We ran r²SCAN+U on Cu₂CoO₃ (Pmmn) and found that its n(Cu 3d) per atom summed over filled states is 9.3, its centroid of the occupied Cu 3d PDOS (E_VBM = 0) is -2.43 eV, its n(Co 3d) per atom summed over filled states is 7.2, its centroid of the occupied Co 3d PDOS (E_VBM = 0) is -3.20 eV, its n(O 2p) per atom summed over filled states is 5.2 and its centroid of the occupied O 2p PDOS (E_VBM = 0) is -4.11 eV.